According to r²SCAN, C at the coincidence interface of Mo(110) with β-Si3N4(0001) (one solute atom per 1.05 nm², matched at 15:2 surface cells, rotated by 19.5°, Si3N4 strained by 3.6% and 1.5%) (remark: this method missed its lab check; an idealized interface, with no sites tried inside the Si3N4; a lower structure may exist; the fracture surfaces are metastable) has a Rice-Wang change in work of separation per solute atom, solute on the Mo fracture surface (negative if embrittling) of 0.19 eV.